Simulation summary

formula & symmetry & system & theory & remark & result & expt. \\
\hline
BaPbS$_{2}$(11$\bar{2}$0) slab & R$\bar{3}$m & film thickness 4.3 Å & DFT (PBEsol) & - & CBM depth below vacuum 1.74 eV & - \\
barium pernitride & C2/c & - & DFT-LDA & - & average DOS within approximately ±0.4 eV of the Fermi level 0.507 states/eV per atom & - \\
Hf$_{2}$CN & C2/m & - & DFT (PBE) & - & smallest interatomic separation 2.278 Å & - \\
BiSbSeTe$_{2}$ & R3m & ultrathin sheet, 1L & PBE+D3(BJ) & doubtful & CBM depth below vacuum 4.38 eV & - \\
Mg$_{4}$HfN$_{4}$ & P$\bar{4}$3m & neutral native nitrogen interstitial, vs. pure elements, 36 atoms/cell & DFT (PBE) & doubtful: it includes the strain energy of another functional's geometry & ΔE$_{f}$ 2.23 eV & - \\
In$_{3}$Al$_{2}$P$_{2}$As$_{3}$ & Cm & neutral indium-on-phosphorus antisite (next to 1 Al and 3 In), vs. pure elements, 30 atoms/cell & DFT (PBE) & - & ΔE$_{f}$ 2.88 eV & - \\
Sr3CaMg8 & P3m1 & - & r2SCAN meta-GGA & doubtful & average DOS within approximately ±0.4 eV of the Fermi level 0.709 states/eV per atom & - \\
In$_{5}$PAs$_{4}$ & R3m & - & SevenNet-l3i5 (machine-learned potential) & without LO-TO splitting & maximum zone-center phonon frequency (no LO-TO splitting) 311 cm^-1 & - \\
B4 magnesium oxide(10$\bar{1}$0) slab & - & film thickness 11.4 Å & HSE06 hybrid DFT & - & E$_{vac}$ − E$_{VBM}$ 6.54 eV & MgO (Fm-3m): ionisation energy = 6.7 eV (MIES) \\
PtNiGeSi(010) slab & P2$_{1}$/m & film thickness 5.4 Å & DFT (PBEsol) & - & E$_{vac}$ − E$_{F}$ 4.77 eV & - \\
Y$_{2}$ZnHg & Fm$\bar{3}$m & - & SCAN & doubtful: it includes the strain energy of another functional's geometry & ΔE$_{f}$ -0.62 eV atom⁻¹ & - \\
AuCuSn$_{8}$(010) slab & C222 & film thickness 5.8 Å & r2SCAN meta-GGA & doubtful: it includes the strain energy of another functional's geometry & surface energy 0.34 J/m^2 & - \\